{"formula": "SnHfO3", "sg": "No. 160", "xc": "r2SCAN meta-GGA", "low-frequency dielectric constant": 21.7}
{"formula": "Ni7Ag", "sg": "No. 225", "xc": "r²SCAN-L", "E_form [eV/atom]": 0.16}
{"formula": "Ba2PtO4", "sg": "No. 55", "xc": "r2SCAN meta-GGA", "calculated direct gap Eg,dir [eV]": 0.984}
{"formula": "ordered Ga0.75Al0.25As0.25Sb0.75", "sg": "No. 25", "xc": "r2SCAN meta-GGA", "a-axis lattice constant [Å]": 4.262, "b-axis lattice constant [Å]": 8.532, "c-axis lattice parameter [Å]": 6.006, "theoretical density [g/cm3]": 5.143, "average distance from each atom to its closest neighbor [Å]": 2.563, "minimum first-shell distance around Ga [Å]": 2.488}
{"formula": "KScO2", "sg": "No. 194", "case": "lattice parameters set to RbScO2 values", "xc": "HSE06 hybrid DFT", "calculated VBM–CBM gap [eV]": 5.30}
{"formula": "Rh2NiZn4", "sg": "No. 139", "xc": "HSE06 hybrid DFT", "remark": "without LO-TO splitting", "maximum zone-center phonon frequency (no LO-TO splitting) [1/cm]": 287}
{"formula": "TiNiPt5", "sg": "No. 123", "xc": "EAM (force field)", "wavenumber of the lowest-lying optical phonon at the Brillouin zone centre (negative if imaginary) [1/cm]": 56.89}
{"formula": "Ag2AuTlTiS4", "sg": "No. 111", "xc": "DFT (PBEsol)", "electron effective mass m* [mₑ]": 0.94}
{"formula": "hexagonal Gd2O3", "case": "-1.2% equibiaxial strain in (10-10)", "xc": "HSE06 hybrid DFT", "wavenumber of the lowest-lying optical phonon at the Brillouin zone centre (negative if imaginary) [1/cm]": 105.6}
{"formula": "TiSe2I2", "sg": "C2/m", "xc": "rVV10", "E_form [eV/atom]": -0.86}
{"formula": "HgIn2SnI4", "sg": "C2/m", "xc": "MACE-MPA-0 (machine-learned potential)", "E_form [eV/atom]": -0.56}
{"formula": "Ti2Ni", "sg": "No. 140", "case": "lattice parameters set to Hf2Ni values", "xc": "HSE06 hybrid DFT", "remark": "without LO-TO splitting", "maximum zone-center phonon frequency (no LO-TO splitting) [1/cm]": 197}
{"formula": "LaInSe2", "sg": "No. 166", "xc": "HSE06 hybrid DFT", "calculated direct gap Eg,dir [eV]": 2.080}
{"formula": "ordered SrGe2Sb1.5As0.5", "sg": "No. 8", "xc": "r2SCAN meta-GGA", "remark": "without LO-TO splitting", "maximum zone-center phonon frequency (no LO-TO splitting) [1/cm]": 192}
{"formula": "GeS2", "sg": "No. 152", "case": "-1.5% equibiaxial strain in (0001)", "xc": "HISS", "wavenumber of the lowest-lying optical phonon at the Brillouin zone centre (negative if imaginary) [1/cm]": 66.59}
{"formula": "ordered Sn0.5Ge3.5C", "sg": "No. 119", "case": "+2% equibiaxial strain in (100)", "xc": "HSE06 hybrid DFT", "remark": "doubtful: the cells may differ in a second way, such as a distortion that only some of them made, so their differences needn't come from the stated change", "ΔE vs. the undeformed cell [meV per atom]": 5.766, "mean in-plane stress (negative in compression) [GPa]": 3.116}